DFT results

compound	symmetry	case	functional	remark	result
orthorhombic LaPtPdGa₂	Cmme, orthorhombic	iron incorporated on the platinum sublattice (Fe_Pt), substituted fraction x = 1/6	r2SCAN	-	energy of substitution 2.59 eV
monoclinic Li₂MoOF₅	Cm, monoclinic	-	r2SCAN	-	largest atomic spin magnetic moment 0.537 Bohr magnetons
Cs2ThCl6	Fm-3m	(111) surface, 6.2 Å film	HSE06	-	EA 1.29 eV
triclinic CaPdZn₁₁	P1̄, triclinic	neutral zinc vacancy (V_Zn) (site 4 of 7), 26-site supercell, all Δμ = 0 relative to the elemental phases	r²SCAN+SOC	doubtful: it includes the strain energy of another functional's geometry	ΔEf 0.79 eV
(101̄1) rhombohedral Hf₅N₄ surface	R3̄m, rhombohedral	film thickness 11.0 Å	r2SCAN	doubtful: the cells may differ in a second way, such as a distortion that only some of them made, so their differences needn't come from the stated change	surface formation energy 2.01 J m-2
(001) tetragonal PdAu₄Ag₄ surface	I4/mmm, tetragonal	film thickness 6.0 Å	PBEsol	-	surface formation energy 1.28 J m-2
Ca2ScBiO6	P21/c	-	HSE06	-	calculated direct band gap 4.097 eV
rhombohedral Bi₁₀Te₃	R3̄m, rhombohedral	neutral bismuth vacancy (V_Bi) (site 2 of 5), supercell size: 52 atoms	r²SCAN+D3(BJ)	-	mean outward relaxation of the nearest neighbours around the defect -0.262 Å; greatest distance moved by any host atom 0.448 Å